Calculated properties

titanium platinum bismuth antimonide Ti3Pt4Bi2Sb2 (space group I-42m), (101) face, outermost layer Pt, subsurface Sb, from the bulk band edges
functional: r2SCAN
electron affinity: 4.0 eV

La6ZnGe2S14 (space group P3), (11-20) surface, ending in La over LaS, from the bulk band edges
functional: r2SCAN
electron affinity: 2.2 eV